First-principles data

one N2 molecule on free-standing monolayer h-BN with a four-atom hole (one N and its three neighbours) whose 6 rim atoms each carry one H (at the transition state for passing through) was studied in r²SCAN+rVV10, where its COM–sheet midplane separation equals 0.23 Å, its in-plane c.m. offset from the middle of the defect equals 0.05 Å, its tilt angle of the molecule with respect to the normal of the sheet equals 28 degrees, its net charge of the molecule from Bader analysis equals -0.04 e, its min. r(N_mol···H_sheet) equals 2.04 Å and its r_NN of the molecule equals 1.099 Å.
Within r²SCAN+rVV10, an isolated slab with 8 metal-atom layers built from bulk P21/c Hf0.5Zr0.5O2 in the (-101) orientation (Hf and Zr in alternate planes, with 5 H2O taken up on each face per 35 Å² cell) (remark: not checked against measurements) is found to have a diagonal component of the surface stress tensor along the 5.21 Å cell edge (tension positive) of -0.26 N/m and an in-plane surface stress normal to the 5.21 Å lattice vector (positive = tensile) of 1.76 N/m.
Within binary-encounter-Bethe (BEB) theory on G0W0 levels//ωB97X-D3(BJ), gaseous RuCl4 (name: ruthenium tetrachloride) (remark: not checked against measurements; a ground state's spin is unsure) is found to have a peak electron-impact TICS of 18.7 Å² and an incident electron energy at maximum ionization cross section of 71 eV.
The N_O–N_O center in c-indium(III) oxide (charge +2, C2 symmetry, local vibrational mode: the only one, mainly a stretch of N-N) was studied in r2SCAN meta-GGA (remark: its lab check passed, but had no case like this), where its harmonic vibrational frequency equals 1361 cm-1 and its harmonic frequency with ¹⁵N substituted for ¹⁴N at both N atoms of the defect equals 1315 cm-1.
Within HSE06 hybrid DFT, the Ti_Hf–H_i center in baddeleyite-type hafnia (net spin 0 μB at charge -1 and 1 μB at charge -2, in a metastable form at charge -1) (remark: one charge is never the lowest (negative U); the pair isn't bound at some charges) is found to have a mass-weighted lattice relaxation ΔQ between the -1 and -2 charge states of 1.73 amu^½ Å and a peak atomic displacement for the -1/-2 charge-state pair of 0.14 Å.
Ge diffusion by exchange with a vacancy in trigonal Ta2C (tantalum hemicarbide) in P-3m1, No. 164 (on Ta's site, paired with a vacancy of Ta) was studied in r2SCAN meta-GGA (remark: not checked against measurements; activation energies built on it missed their lab check), where its migration barrier within the (001) plane equals 4.52 eV, its Em (3D), upper bound equals 5.97 eV and its E_saddle,max (solute hops) − E_min (solute–vacancy pair) equals 4.52 eV.
Within r2SCAN meta-GGA, a Ga atom (bonded to 4 O; 3.78 Å from the defect) at an O vacancy with one H 2.8 Å away (charge -1; as H on metal; the missing O was bonded to 2 Ga and 1 Zn; the metals nearest to the vacant site are Ga at 1.5 Å, Zn at 1.9 Å, Ga at 2.1 Å, Zn at 3.3 Å and Ga at 3.4 Å) in amorphous GaZnO_x (Ga/Zn = 1/1) (remark: such values missed their lab check; a learned potential made the glass; metals trap two of the electrons) is found to have a quadrupole interaction constant C_Q of the ⁷¹Ga nucleus of 12.8 MHz and a ηQ of 0.34.
Within HSE06 hybrid DFT, Y on Al's site next to interstitial O in alpha-Al2O3 in R-3c (charge -1, spin 1/2, about C1 symmetry, nucleus: Al with 7 O at 1.85 to 2.13 Å, 2.0 Å from the atom with the most spin) (remark: this charge is never the stable one; the isotropic part lacks core polarization) is found to have a ²⁷Al isotropic hyperfine coupling constant of -28.2 MHz and a ²⁷Al anisotropic hyperfine constant b (A∥ = a + 2b) of -0.83 MHz.
An O atom (bonded to 1 In, 2 Ga and 1 Zn at 1.91 to 2.44 Å) in amorphous mixed oxide of indium, gallium and zinc in the atomic proportions 1:2:1 (defect-free, quenched sample 6) was studied in r2SCAN meta-GGA (remark: such values missed their lab check; a learned potential made the glass), where its ¹⁷O QCC (C_Q) equals -3.69 MHz and its ηQ equals 0.73.
The C_O–V_O center in beta-gallium(III) oxide (on the O site with 3 Ga neighbours at a mean 1.91 Å and the O site with 4 Ga neighbours at a mean 2.01 Å, net spin 1 μB at charge +1 and 0 μB at charge 0, in a metastable form at charge +1) was studied in r2SCAN meta-GGA (remark: one charge is never the lowest (negative U); such energies were too low in their lab check), where its vertical emission energy for recombination of a conduction band electron with the defect in charge state +1 equals 0.20 eV and its vertical excitation energy from the defect level to the CBM, initial charge state 0 equals 2.46 eV.
Vanadium incorporated on the Hf sublattice in tetragonal HfSiO4 (hafnium silicate) in I41/amd, No. 141 (charge -1, spin 1, about Cs symmetry, nucleus: O with 1 Si at 1.62 Å, 1 V at 2.10 Å and 1 Hf at 2.22 Å, 2.1 Å from the atom with the most spin, mean of 2 alike) was studied in PBEsol on HSE06 geometries (remark: the sign means little, as η is near 1), where its ¹⁷O quadrupole coupling constant equals 3.26 MHz.
Within r²SCAN+rVV10, the etch step (*Ge)2GeBr2 + HCl(g) → (*Ge)GeBr2Cl + *GeH (HCl breaking the Ge-Ge back bond; once the site has reacted with 1 Br2) on Ge(100)-(2×1), with one Br on each dimer atom (1.28 nm² cell) (remark: not checked against measurements; includes the strain of a crowded layer; one ligand starts as a bridge to another atom; other bonds change too) is found to have an energy change on forming the product from the separated reactants of -0.28 eV.
Within RPBE on r²SCAN geometries, In diffusion by exchange with a vacancy in tetragonal MoSi2 (molybdenum disilicide) in I4/mmm, No. 139 (on Si's site, paired with a vacancy of Si, rich limits set by the pure elements or spontaneous vacancies, ignoring other compounds) (remark: the same calculation in r2SCAN missed its lab check; may not be converged with the cell's size; diffusion in real samples may be far faster) is found to have a diffusion activation energy at the equilibrium vacancy concentration under Mo-rich conditions of 2.00 eV and a diffusion activation energy at the equilibrium vacancy concentration under Si-rich conditions of 2.69 eV.
The band of the Si-O stretch of OH bonded to Si (mixed with the motion of the slab's own bonds; bend of OH bonded to Si; 5 modes per cell) at the reacting site before the step O-Ru(C5H5)* + HCOOH → O-Ru(O2CH)* + CpH (earlier: RuCp2 binds at O-H and loses Cp as CpH) on OH-terminated α-cristobalite SiO2(101) with 4.9 single Si-OH groups per nm² (1.6 nm² cell) was studied in DFT (PBEsol) (remark: such values missed their lab check in r2SCAN+rVV10), where its intensity-weighted average harmonic wavenumber equals 902 cm-1.
Within HSE06 ΔSCF on r²SCAN geometries, an In atom (neighbours O at 2.08, 2.14, 2.20, 2.28 and 2.30 Å; H at 1.91 Å; nearest metal Zn at 2.99 Å; 1.91 Å from the defect) at interstitial H (charge -1; as H on metal; nearest metals In at 1.9 Å, In at 2.0 Å, Zn at 2.9 Å, In at 3.1 Å and In at 3.1 Å) in amorphous In-Zn oxide (In:Zn = 2:1) (remark: not checked against measurements; a learned potential made the glass; usually not the lowest form at this charge; without the cell's charged background, about 0.2 eV higher per unit of positive charge) is found to have an In 3d core-level shift (CLS) from the mean In binding energy in the pristine film of -0.15 eV.
Within HSE06 ΔSCF on r²SCAN geometries, a Ga atom (neighbours O at 1.85, 1.85, 1.85 and 1.87 Å; nearest metal Zn at 3.10 Å; 3.13 Å from the defect) at interstitial H (charge +1; as a hydroxyl; nearest metals Ga at 2.4 Å, Zn at 2.6 Å, In at 3.0 Å, Ga at 3.1 Å and Zn at 3.3 Å) in amorphous mixed oxide of indium, gallium and zinc in the atomic proportions 1:3:2 (remark: not checked against measurements; a learned potential made the glass; without the cell's charged background, about 0.2 eV higher per unit of positive charge) is found to have a Ga 2p core-level shift (CLS) from the mean Ga binding energy in the pristine film of 0.40 eV.
Within HISS, oxygen vacancy near the interface of (0001)-oriented GaN with HfO2 (3.9 Å into the amorphous HfO2 from interface 2, the N face, (000-1), of GaN against HfO2, at a site bonded to 4 Hf) (remark: one site in one model; one charge is only metastable; the glass itself may hold the carrier; the defect moves or rebonds away from this site; a lower structure may be missing; the same calculation in HSE06 missed its lab check) is found to have a thermodynamic charge transition level ε(+2/+1) referenced to the GaN valence band maximum of 4.79 eV.
Within DFT (PBEsol), Zn in the symmetric tilt Σ3(112)/[1-10] GB of fcc Ir (one solute atom per 0.72 nm²) (remark: only its sign in r2SCAN was checked against measurements) is found to have a change in Griffith work of interfacial separation per solute atom (Rice-Wang, negative if embrittling), solute at the energetically preferred site on either fracture surface of -1.21 eV.
A C atom (in C5H16NSi2; bonded to 3 H and Si; one of 5 alike) of reacted SiMe3(NHSiMe3) (split into C5H16NSi2 (on Co) and CH3 (on Co)) on pristine cobalt (0001) substrate (coverage 0.68 per nm²) was studied in RPBE ΔSCF on r²SCAN+rVV10 geometries (remark: its lab check passed, but had no case like this; other products may be lower), where its C 1s core-level binding energy (CLBE, Fermi-level reference, aligned to one measured peak) equals 283.77 eV.
Within PBEsol on r²SCAN+rVV10 geometries, a polar o-phase (Pca21) HfO2 (100) film with 6 layers of metal ions and vacuum on both sides (polar axis c, 1×2 cell, bare, doped with 1 Ta for Hf and 1 N for O per 51 Å² cell, dopants in the second cation layer) (remark: not checked against measurements; the doped film is only metastable) is found to have an E_sol relative to monoclinic TaON (taken up) and monoclinic HfO2 (given off) of 0.393 eV per Ta and a ΔE_vac(doped) − ΔE_vac(undoped) with ΔE_vac taken as dopant-side face minus far face of -0.12 eV.
Pd on Zr's site in monoclinic ZrO2 in P21/c (charge -1, spin 1/2, about C1 symmetry, nucleus: Zr with 7 O at 2.00 to 2.32 Å, 3.94 Å from the atom with the most spin) was studied in HSE06 hybrid DFT (remark: not checked against measurements), where its ⁹¹Zr quadrupole coupling constant CQ equals -31.8 MHz and its quadrupolar asymmetry parameter ηQ equals 0.36.
Within r2SCAN meta-GGA, Zn2SnO4 (P4122) doped with 1.5×10^21 cm^-3 Mo on Zn sites (6.25% substitution) (periodic array of neutral dopants, site beside 6 O, at the undoped r2SCAN lattice, no spin-orbit coupling) (remark: not checked against measurements) is found to have a calculated band centre of the majority-spin Mo d impurity band in the band gap above the VBM of 1.89 eV, a calculated minimum energy of the spin-majority Mo d level in the band gap, measured from the valence band maximum of 1.69 eV, a calculated maximum energy of the majority-spin Mo d-derived gap states above the VBM of 2.04 eV, an occupation of the majority-spin Mo d level in the band gap of 100 % and a Mo site-projected fraction of the majority-channel Mo d-like gap level of 78 %.
Within vdW-DF2, EtSH adsorbed on bare Cu(110) (coverage 0.93 per nm², intact) is found to have a length of the shortest adsorbate-to-surface S-Cu bond of 2.42 Å.
Within r2SCAN meta-GGA, an In atom (bonded to 5 O; to 4 O without the defect; 3.30 Å from the defect) at interstitial H (charge +1; as a hydroxyl; nearest metals Ga at 2.4 Å, Ga at 2.6 Å, In at 2.6 Å, Zn at 2.8 Å and In at 3.3 Å) in amorphous mixed oxide of indium, gallium and zinc in the atomic proportions 1:4:1 (remark: such values missed their lab check, which had only other elements; a learned potential made the glass; includes a lasting rearrangement of the glass) is found to have a ¹¹⁵In quadrupolar coupling constant C_Q of -235 MHz and a ηQ of 0.14.
A Ga atom (bonded to 4 O; 3.37 Å from the defect) at an O vacancy (charge 0; the missing O was bonded to 4 In; nearest metals In at 2.0 Å, In at 2.1 Å, In at 2.5 Å, In at 2.7 Å and Ga at 3.4 Å) in amorphous mixed oxide of indium, gallium and zinc in the atomic proportions 4:1:1 was studied in HSE06 on r²SCAN geometries (remark: such values missed their lab check; a learned potential made the glass), where its quadrupole interaction constant C_Q of the ⁷¹Ga nucleus equals 12.4 MHz.
An O vacancy holding one H (charge 0; as H on metal; the missing O was bonded to 2 In and 2 Ga; nearest metals In at 1.8 Å, Ga at 2.1 Å, In at 2.5 Å, Ga at 2.9 Å and In at 3.0 Å) in amorphous In-Ga oxide (In:Ga = 2:1) was studied in HSE06 on r²SCAN geometries (remark: not checked against measurements; a learned potential made the glass; it may ionize in a larger cell; this form is never the stable one in HSE06), where its standard deviation of the complete electron paramagnetic resonance line shape from hyperfine coupling to indium, gallium and hydrogen nuclei equals 360.1 mT, its overall ESR hyperfine broadening from In, Ga and H nuclei (standard deviation σ, single dominant nucleus excluded) equals 117.5 mT and its participation ratio (PR) of the spin density as a fraction of a roughly 180-atom cell equals 0.044.
Within PBEsol on HSE06 geometries, the Li_Zn–S_O center in ZnO (zinc oxide) (charge 0, spin 1/2, about Cs symmetry, nucleus: Zn with 3 O at 1.94 to 1.95 Å and 1 S at 2.28 Å, 2.28 Å from the atom with the most spin, mean of 2 alike) (remark: this charge is never the stable one; the isotropic part lacks core polarization) is found to have an isotropic hyperfine coupling constant of ⁶⁷Zn of -7.88 MHz and an axial hyperfine parameter b(⁶⁷Zn) (where A∥ = a + 2b) of -1.72 MHz.
Within rev-vdW-DF2, the band of the bend of SiH bonded to Ge and two Si (2 modes per cell) at the reacting site after the step SiH2* → SiH* + H* (bridging neighbouring atoms of two dimers in one row (Ge and Ge)) on otherwise uncovered (001) face of silicon in its 2×1 reconstruction (2.4 nm² cell) (remark: the product may have lower forms) is found to have an intensity-weighted average harmonic wavenumber of 596 cm-1.
Within binary-encounter-Bethe (BEB) theory on G0W0 levels//ωB97X-D3(BJ), gaseous CF3CH=CF2 (name: 1,1,3,3,3-pentafluoropropene) (remark: not checked against measurements) is found to have an incident electron energy at maximum ionization cross section of 112 eV.
Within harmonic transition-state theory on r²SCAN+rVV10//rev-vdW-DF2, the reaction Si2H6* → 2 SiH3* on Si-terminated tetragonal WSi2(112) precovered with 9.6 CO per nm² (1.24 nm² cell) (remark: the same calculation in rev-vdW-DF2 missed its lab check on clean surfaces' barriers; the layer has a lower arrangement that the search missed; the saddle has no imaginary mode on a rigid slab; the surface itself rearranges; counts from the reactant's rearranged layer; the top may be too high, as its layer is in a higher form than the reactant's; the search may have missed a lower arrangement of the layer; may include a further rebuilding of the surface; the layer is metastable; DFT didn't follow the whole path) is found to have a log10(reaction probability per collision from the gas) at 300 °C, site blocking by the layer ignored of -18.3.
Se-site-doped ZnSe (F-43m) with 6.9×10²⁰ P atoms per cm³ (3.12% of that sublattice) (periodic array of neutral dopants, at the undoped r2SCAN lattice, no spin-orbit coupling) was studied in LAK on r²SCAN geometries (remark: the same calculation in HSE06 missed its lab check), where its calculated doping-induced change in the separation of the host-like conduction and valence band edges equals -0.053 eV.
Within HSE06 hybrid DFT, the Mg_Si–Si_C center in 4H-silicon carbide (4H polytype, charge +1, spin 1/2, on the hexagonal site of Si and the quasi-cubic site of C, about Cs symmetry, nucleus: C with 4 Si at 1.86 to 1.90 Å, 3.44 Å from the atom with the most spin, mean of 2 alike) (remark: this charge is never the stable one) is found to have a principal ¹³C hyperfine coupling constant of smallest magnitude of 4.29 MHz, an intermediate-magnitude principal value of the ¹³C hyperfine tensor of 4.62 MHz, a principal ¹³C hyperfine coupling constant of largest magnitude of 11.7 MHz and a part of the ¹³C hyperfine constant a_iso due to core-electron spin polarization of -2.17 MHz.